First-principles data

Within HSE06, Pb substituting for Na (site 2 of 2) in Na2TaBiO6 in R3 (1 in 8) (remark: doubtful: it includes the strain energy of another functional's geometry) is found to have an energy of substitution of 1.89 eV.
Within MS-B86bl, a substitutional silicon impurity at the germanium site (SiGe) in GeMg2O4 in No. 227 (on 1 of 8 sublattice sites) (remark: doubtful: it includes the strain energy of another functional's geometry) is found to have an energy of substitution of -2.81 eV.
A substitutional selenium impurity at the oxygen site (SeO) (site 1 of 5) in BaMgO7Te2 in No. 40 (on 1 of 28 sublattice sites) was studied in HSE06, where its energy of substitution equals 2.86 eV.
Within r²SCAN, a substitutional aluminum impurity at the tin site (AlSn) in A15 SnTa3 (on 1 of 16 sublattice sites) is found to have an energy of substitution of -0.27 eV.
A substitutional indium impurity at the zinc site (InZn) in Hg2MgSe5Zn2 in No. 119 (on 1 of 10 sublattice sites) was studied in r2SCAN+rVV10 (remark: doubtful: it includes the strain energy of another functional's geometry), where its energy of substitution equals 0.86 eV.
A substitutional lead impurity at the chromium site (Pb_Cr) in Cr3MgS8V in No. 160 (on 1 of 6 sublattice sites) was studied in MACE-MPA-0 (machine-learned potential), where its energy of substitution equals 1.81 eV.
Within HSE06, a substitutional nitrogen impurity at the oxygen site (NO) (site 1 of 9) in O9S2U in No. 2 (on 1 of 18 sublattice sites) (remark: doubtful: it includes the strain energy of another functional's geometry) is found to have an energy of substitution of 4.96 eV.
Within PBEsol, a substitutional platinum impurity at the palladium site (PtPd) in AuPdTi6 in No. 200 (on 1 of 4 sublattice sites) is found to have an energy of substitution of -1.23 eV.